{"compound": "magnesium monoxide (MgO)", "space_group": "Fm-3m", "system": "temperature: 300", "method": "Boltzmann equation in PET-OMat, on a structure that the potential relaxed and DFT didn't", "share of the lattice thermal conductivity that is tunnelling between modes at 300 K by the Boltzmann equation in a learned potential [%]": 1.00, "share of the heat-carrying phonons' scattering that is by four-phonon collisions at 300 K by the Boltzmann equation in a learned potential [%]": 12.0, "free path beyond which half of the heat is carried at 300 K by the Boltzmann equation in a learned potential [nm]": 33.2, "lattice thermal conductivity along a at 300 K by the Boltzmann equation in a learned potential [W/(m K)]": 44.60, "lattice thermal conductivity along b at 300 K by the Boltzmann equation in a learned potential [W/(m K)]": 44.60, "lattice thermal conductivity along c at 300 K by the Boltzmann equation in a learned potential [W/(m K)]": 44.60, "expt.": "thermal conductivity 37.7 W/(m K) (298 K)"}